Computed values

## Li2PbNpSe4 (space group P2/m)
r2SCAN meta-GGA results
electron effective mass mn* (density of states): 16 m_0
NC (300 K): 1.6e+21 cm^-3
energy separation to the next conduction band of the same spin: 0.00 eV
hole effective mass mp*: 0.77 m_0
density of states effective mass of holes: 1.7 m_0
Nv at 300 K: 5.8e+19 cm^-3

## rhombohedral YBi3O6 (space group #148)
r2SCAN meta-GGA results
electron effective mass mn* (density of states): 1.2 m_0
NC (300 K): 3.5e+19 cm^-3
splitting between the lowest and second-lowest conduction bands: 0.36 eV
hole effective mass mp*: 3.2 m_0
density of states effective mass of holes: 6.4 m_0
Nv at 300 K: 4.1e+20 cm^-3

## rhombohedral Rh3InSnS2 (space group #166)
r2SCAN meta-GGA results
electron effective mass mn* (density of states): 4.7 m_0
NC (300 K): 2.6e+20 cm^-3
splitting between the lowest and second-lowest conduction bands: 0.25 eV
hole effective mass mp*: 0.29 m_0
density of states effective mass of holes: 0.43 m_0
Nv at 300 K: 7e+18 cm^-3

## Rb2Te2 (space group P-62m)
r2SCAN+rVV10 results
electron effective mass mn* (density of states): 1.0 m_0
NC (300 K): 2.6e+19 cm^-3
splitting between the lowest and second-lowest conduction bands: 0.05 eV
hole effective mass mp*: 1.5 m_0
density of states effective mass of holes: 2.8 m_0
Nv at 300 K: 1.2e+20 cm^-3

## monoclinic Ca2BiMnO6 (space group #12)
r2SCAN+U results
electron effective mass mn* (density of states): 1.0 m_0
NC (300 K): 2.7e+19 cm^-3
energy separation to the next conduction band of the same spin: 0.98 eV
hole effective mass mp*: 2.5 m_0
density of states effective mass of holes: 3.5 m_0
Nv at 300 K: 1.6e+20 cm^-3

## triclinic RbAuI6 (space group #2)
r2SCAN+rVV10 results
electron effective mass mn* (density of states): 1.9 m_0
NC (300 K): 6.7e+19 cm^-3
splitting between the lowest and second-lowest conduction bands: 0.85 eV
hole effective mass mp*: 1.3 m_0
density of states effective mass of holes: 1.6 m_0
Nv at 300 K: 5.2e+19 cm^-3

## monoclinic Al2SeSBr2 (space group #8)
r2SCAN+rVV10 results
electron effective mass mn* (density of states): 2.0 m_0
NC (300 K): 7.1e+19 cm^-3
splitting between the lowest and second-lowest conduction bands: 0.59 eV
hole effective mass mp*: 1.8 m_0
density of states effective mass of holes: 2.9 m_0
Nv at 300 K: 1.2e+20 cm^-3

## monoclinic RbCeSiS4 (space group #4)
r2SCAN+rVV10 results
electron effective mass mn* (density of states): 14 m_0
NC (300 K): 1.4e+21 cm^-3
energy separation to the next conduction band of the same spin: 0.00 eV
energy separation to the opposite-spin conduction band minimum: 0.75 eV
density of states effective mass of holes: 16 m_0
Nv at 300 K: 1.6e+21 cm^-3

## monoclinic LaSc3Te6 (space group #11)
r2SCAN+rVV10 results
electron effective mass mn* (density of states): 1.2 m_0
NC (300 K): 3.5e+19 cm^-3
splitting between the lowest and second-lowest conduction bands: 0.20 eV
hole effective mass mp*: 0.47 m_0
density of states effective mass of holes: 0.81 m_0
Nv at 300 K: 1.8e+19 cm^-3

## AcAgTeSe (space group R-3m)
r2SCAN+rVV10 results
electron effective mass mn* (density of states): 0.40 m_0
NC (300 K): 6.4e+18 cm^-3
splitting between the lowest and second-lowest conduction bands: 0.63 eV
hole effective mass mp*: 1.1 m_0
density of states effective mass of holes: 3.2 m_0
Nv at 300 K: 1.4e+20 cm^-3

## rhombohedral ZnSn(SO4)3 (space group #161)
r2SCAN meta-GGA results
electron effective mass mn* (density of states): 0.54 m_0
NC (300 K): 9.9e+18 cm^-3
splitting between the lowest and second-lowest conduction bands: 2.25 eV
hole effective mass mp*: 7.5 m_0
density of states effective mass of holes: 5.6 m_0
Nv at 300 K: 3.3e+20 cm^-3

## monoclinic KV2IO8 (space group #12)
r2SCAN meta-GGA results
electron effective mass mn* (density of states): 1.7 m_0
NC (300 K): 5.8e+19 cm^-3
splitting between the lowest and second-lowest conduction bands: 0.44 eV
hole effective mass mp*: 2.8 m_0
density of states effective mass of holes: 2.7 m_0
Nv at 300 K: 1.1e+20 cm^-3